First-principles data

* SnSe, Ag incorporated on the Sn sublattice (Ag_Sn) in a sheet, 1 out of 18: HSE06 calculated widest gap near the Fermi level 1.116 eV, calculated gap between filled and empty levels 0.000 eV
* YMnRuC2 (I-4m2), neutral Ru vacancy, 25-atom cell: PBEsol mean outward shift of the defect site's first shell of neighbours -0.172 Å, largest shift of a host atom 0.209 Å
* post-perovskite CaIrO3: rMS-RPBEl reflectance at 589 nm 20.08 %, refractive index at 589 nm 2.622, extinction coefficient at 589 nm 0.064, refractive index at 193 nm 2.308, extinction coefficient at 193 nm 1.513
* MoRuNi (P21/m): r2SCAN+rVV10 density of states within about 0.2 eV of the Fermi level 0.730 states/eV per atom
* Na2ZrGe2O7 (P-1, #2): LDA (remark: doubtful: it includes the strain energy of another functional's geometry) formation energy -2.47 eV per atom
* LaCoIn5 (P4/mmm, #123), Y incorporated on the La sublattice (Y_La), 1 out of 4: HSE06 substitution energy 0.22 eV
* Y2AuCuSi2 (P-6m2, #187), (11-20) surface, t_film = 4.2 Å: SOGGA ionization potential 4.04 eV
* In3Al2N3P2 (Cm), (010) surface, 7.2 Å film: HSEsol ionization potential 5.71 eV
* Pb8SSe6Te (Cmmm, #65), neutral vacant Se site (Va_Se) (site 2 of 2), 32-atom simulation cell, with respect to the elemental phases: r2SCAN formation energy 2.59 eV
* Ta2W4Mo (R-3m, #166): r2SCAN-L density of states within about 0.4 eV of the Fermi level 0.412 states/eV per atom
* orthorhombic SiSe2 (Ibam, #72), Ir incorporated on the Si sublattice (Ir_Si), 1 out of 12: DD-r2SCANH (remark: doubtful) calculated widest gap near the Fermi level 1.955 eV [expt.: undoped SiSe2 (phase not stated): band gap 2.4 eV]
* rutile GeO2 (P42/mnm), Ru substituting for Ge, 1 in 8: LDA (remark: doubtful: it includes the strain energy of another functional's geometry) substitution energy 2.47 eV